Np1 O6 Pm1 Sc1 (space group P-31c, No. 163) / DFT (r2SCAN) / average electron effective mass 20.00 m0
H6 Ir1 Na1 Tl2 (space group P-3m1, No. 164) / DFT (r2SCAN) / splitting of the top two valence bands 0.00 eV
Ni1 O1 Zr3 (space group Cmcm, No. 63) / DFT (r2SCAN) / E_form -1.40 eV per atom
Ba1 La1 N4 Re1 (space group P21/m, No. 11) / hybrid DFT (HSE06) / theoretical VBM–CBM gap 3.26 eV
Cr1 F6 Ge1 Mn1 (space group Cc, No. 9) / r2SCAN+U shifted to the HSE06 gap / direct optical absorption onset E_onset at 1 μm⁻¹ 4.95 eV / theoretical optical absorption onset relative to E_g 0.44 eV / direct optical absorption onset E_onset at 10 μm⁻¹ 6.07 eV / optical absorption coefficient for vertical transitions at a wavelength of 589 nm 0.00 per μm / maximum theoretical PV efficiency for a 0.5-micrometer-thick absorber (direct absorption only) 0.0 %
C28H20Cl6FeN4 (space group P-1) / r2SCAN+rVV10 / ⟨q_Bader⟩(N) -1.29 e / ⟨q_Bader⟩(H) 0.10 e / ⟨q_Bader⟩(Fe) 0.84 e / ⟨q_Bader⟩(C) 0.13 e / ⟨q_Bader⟩(Cl) -0.20 e
Mo4 V5 W2 (space group C2/m, No. 12) / DFT (r2SCAN) / C46 -5.1 GPa
RhSb3S8 (space group R-3m) / r2SCAN+rVV10 / C11 119 GPa / C12 43.3 GPa / C13 14.7 GPa / C33 37.2 GPa / C44 13.6 GPa / C14 3.9 GPa
HfTi2CuN (space group P4/mmm) / DFT (r2SCAN) / magnitude of m_s(Ti) with SOC 0.18 μ_B
Pb2LaSbO6 (space group R-3) / DFT (r2SCAN) / lanthanum 4f occupation number per atom 0.3 / centroid of the occupied La 4f PDOS (E_VBM = 0) -1.75 eV / antimony 5s occupation number per atom 0.7 / centroid of the occupied Sb 5s PDOS (E_VBM = 0) -7.52 eV / antimony 5p occupation number per atom 1.1 / centroid of the occupied Sb 5p PDOS (E_VBM = 0) -4.22 eV
Ga1 Ir2 Mg1 (space group Fm-3m, No. 225) / DFT (r2SCAN) / ⟨q_Bader⟩(Mg) 1.63 e / ⟨q_Bader⟩(Ir) -1.20 e / ⟨q_Bader⟩(Ga) 0.78 e
Sr2PdTiO6 (space group I4/m) / r2SCAN shifted to the HSE06 gap / zero-frequency electronic refractive index 2.51 / optical dielectric constant 6.28 / RI at 589 nm 2.74 / birefringence Δn at long wavelengths 0.029 / Δn at 589 nm 0.059 / direct optical absorption onset E_onset at 1 μm⁻¹ 2.52 eV
C28H26CuN4O10 (space group P-1, No. 2) / hybrid DFT (HSE06) / theoretical VBM–CBM gap 3.82 eV
Cl1 I1 In1 Tl1 (space group R3m, No. 160) / r2SCAN+rVV10 / volume per atom 36.2 Å3/atom
Ag12 Ba2 Sb7 (space group P-3, No. 147), 121Sb Mössbauer parameters / DFT (r2SCAN) / ⟨δ⟩ relative to InSb -0.19 mm/s
Ga2 N1 Ti3 (space group P4132, No. 213) / DFT (r2SCAN) / wavelength at the reflectance minimum 740 nm / R_min at the reflectivity dip 44 %